Calculated properties

ωB97M-V/SMD//B3LYP-D4 with no outer waters gives the aqueous conversion of [Ca(C2O4)(OH)(H2O)6]⁻ (distorted dodecahedral, singlet, ligand bound by 1 carboxyl O) to [Ca(C2O4)(OH)(H2O)5]⁻ (capped trigonal prismatic, singlet, ligand bound by 1 carboxyl O) (balanced by liquid water; ligand, in any protonation state: oxalate) (remark: not checked against measurements) a standard Gibbs energy change at 25 °C of -2.4 kJ/mol.

LC-ωPBE-D3(BJ)/SMD//B3LYP-D4 with no outer waters predicts that the aqueous conversion of [Ce(C8H4O4)(H2O)8]⁺ (tricapped trigonal prismatic, doublet, ligand bound by 1 carboxyl O) to [Ce(C8H4O4)(H2O)6]⁺ (square antiprismatic, doublet, ligand bound by 2 carboxyl O) (balanced by liquid water; ligand, in any protonation state: phthalate) (remark: not checked against measurements) has a standard Gibbs energy change at 25 °C of -23.1 kJ/mol.